{"compound": "Si", "space_group": "Fd-3m", "system": "argon interstitial at the 90° Shockley partial, Burgers vector 1/6⟨112⟩, line along ⟨110⟩, glide plane (111), core structure: glide set, with the single-period reconstruction, one defect per 15.4 Å of line", "method": "HSE06 on r2SCAN geometries", "remark": "the same calculation in r2SCAN missed its lab check; the clean core has a lower form, which was corrected for", "binding energy to the dislocation (positive if they attract, Fermi level 0.1 eV above the valence band) [eV]": 2.72, "binding energy to the dislocation (positive if they attract, Fermi level 0.98 eV above the valence band) [eV]": 2.94}